Simulation summary

| compound | space group | system | method | remark | result |
|---|---|---|---|---|---|
| BaIrPtO6 | P312 | - | HSE06 | - | unit-cell parameter a 5.242 angstrom; c lattice constant 5.742 angstrom; density 7.540 g/cm³; average distance from each atom to its closest neighbor 2.016 angstrom; minimum distance between any two atoms 1.926 angstrom |
| SiSTe | P21/c | sheet, 1 layer | HSE06+D3 | - | electron affinity 3.21 eV |
| Al3PAsSb | P3m1 | Si substituting for Sb, under +2.4% of biaxial strain in the (0001) plane (on the ordered crystal's own axes), 1 in 4 | PET-OMat-S (machine-learned potential) | - | ΔE_sub 0.82 eV |
| SnSi15 | Cm | neutral Sn-on-Si antisite (site 4 of 15), 48-atom cell, Sn-rich | HSE06 | doubtful: it includes the strain energy of another functional's geometry | formation energy E_f 0.54 eV |
| YCr2CoC | P4/mmm | - | r2SCAN | doubtful: the cell isn't fully relaxed | mean atomic volume 13.4 Å³ per atom |
| IrBiO4 | P-1 | neutral Bi vacancy, 36-atom cell, from the pure elements | PET-OMat-S (machine-learned potential) | - | formation energy E_f 4.36 eV |
| Pt2Pd3Zn2 | C2/m | (100) surface, 8.7 Å film | HSE06 | doubtful: it includes the strain energy of another functional's geometry | surface energy per unit area 1.65 J m⁻² |
| InAlSb2 | Cm | (010) surface, 8.4 Å film | r²SCAN+D3(BJ) | - | work function φ 4.40 eV |
| CdHg2ZnTe4 | P-42m | Ga substituting for Zn, 1 in 4 | r2SCAN | - | unit-cell parameter a 6.470 angstrom; c lattice constant 6.483 angstrom; mean dopant–neighbour distance over the 4 closest atoms 2.691 angstrom; relative variation of the volume per atom 1.130 % |
| FeCN2 | P63/mmc | (11-20) surface, 7.6 Å film | HISS | not the ground state | maximum local spin moment 3.541 Bohr magnetons |
| Y2PtIn(110) surface | P4/mmm | slab thickness = 10.0 Å | r2SCAN | - | work function φ 3.36 eV |
| VNCl4 | P-1 | Si_N center, 1/6 substitution | r²SCAN+D3(BJ) | doubtful: differences from other cells or methods may come from unequal k-meshes, smearings or other settings | maximum local spin moment 1.879 Bohr magnetons |
| YIn6 | P4/nbm | (100) surface, 9.8 Å film | PBEsol | - | density of states within about 0.2 eV of the Fermi energy 0.535 states/eV per atom |
| TlInCuCl2Br2 | Cmcm | - | r2SCAN | doubtful: it includes the strain energy of another functional's geometry | mixing energy relative to Tl2CuCl2Br2 and In2CuCl2Br2 in the I4/mmm structure -3.170 meV/atom |
| Cd7Se3Te4 | P1 | Sb_Te center (site 2 of 4), 1/8 substitution | PBEsol | - | ΔE_sub 1.49 eV |
| Fe3PtNi3 | I4mm | Mn_Ni center (next to 8 Fe and 4 Ni), 1/15 substitution | PBEsol | doubtful | density of states within about 0.4 eV of the Fermi energy 1.179 states/eV per atom; spin polarization ratio near the Fermi energy -31.31 %; cell spin magnetic moment 43.46 Bohr magnetons; maximum local spin moment 2.696 Bohr magnetons |
| Hf2PdAu3(110) surface | P4mm | slab thickness = 7.4 Å | HSE06 | - | work function φ 4.49 eV |
| Li2WO4-IV(100) surface | C2/c | slab thickness = 9.8 Å | r²SCAN+D3(BJ) | - | electron affinity 1.73 eV |
| Tl4InBr5(100) surface | I4/m | slab thickness = 20.7 Å | r2SCAN | - | electron affinity 2.96 eV |
| Rh2Ni3 | R-3m | - | SevenNet-l3i5 (machine-learned potential) | - | elastic tensor component C44 64.98 GPa; Poisson's ratio (Voigt–Reuss–Hill average) 0.342; longitudinal wave speed cL in a polycrystal 5.622 km/s; transverse sound velocity vt of the polycrystalline aggregate 2.757 km/s; ΘD (elastic) 398.2 K |
| NbFeNi2 | I4/mmm | Ta_Nb center, 1/9 substitution | r²SCAN+rVV10 | doubtful: it includes the strain energy of another functional's geometry | ΔE_sub -0.19 eV |
| TiCuAl6 | P4/mmm | W_Ti center, 1/4 substitution | AM05 | - | density of states within about 0.4 eV of the Fermi energy 0.523 states/eV per atom |
| CaLa3Te4 | Cmmm | V_Te⁰ center (next to 2 Ca and 4 La), 32-atom supercell | r2SCAN | - | average nearest-neighbor outward relaxation at the defect site -0.057 angstrom; maximum host-atom displacement 0.110 angstrom |
| ZrAgAl | P-62m | (10-10) surface, 11.7 Å film | r2SCAN | - | work function φ 3.69 eV |
| LiScPb2O6 | R3 | O_i⁰ center, 40-atom supercell, referenced to the pure elements | HSE06 | doubtful: it includes the strain energy of another functional's geometry | formation energy E_f 1.59 eV |
| BaLaMn2S5 | P4/mmm | S_Mn⁰ center, 36-atom supercell | PBEsol | not the ground state | density of states within about 0.4 eV of the Fermi energy 0.252 states/eV per atom; spin polarization ratio near the Fermi energy 38.65 %; cell spin magnetic moment 26.9 Bohr magnetons; maximum local spin moment 3.579 Bohr magnetons |
| Mo3VS5Se3 | P3m1 | Vac_Mo⁰ center (site 1 of 3), 36-atom supercell | r2SCAN | - | density of states within about 0.4 eV of the Fermi energy 0.264 states/eV per atom; spin polarization ratio near the Fermi energy -15.96 %; cell spin magnetic moment 2.849 Bohr magnetons; maximum local spin moment 0.954 Bohr magnetons |
| BaCaAl4Se4Te4 | C222 | - | r2SCAN | - | formation enthalpy -1.21 eV/atom |
| Nb2WReSe8 | Pmm2 | - | rVV10 | - | density of states within about 0.4 eV of the Fermi energy 0.527 states/eV per atom; spin polarization ratio near the Fermi energy 1.53 %; maximum local spin moment 0.133 Bohr magnetons |
| CuSnSb | F-43m | - | PET-MAD-S 1.6 (machine-learned potential) | without LO-TO splitting | highest Γ-point phonon frequency 108 cm^-1 |
| Sc4PAsBi2 | P2/m | neutral Bi vacancy (site 2 of 2), 32-atom cell | r²SCAN+SOC | - | density of states within about 0.4 eV of the Fermi energy 0.381 states/eV per atom |
| CaBiSbO4 | Cm | - | mBEEF | - | formation enthalpy -1.89 eV/atom |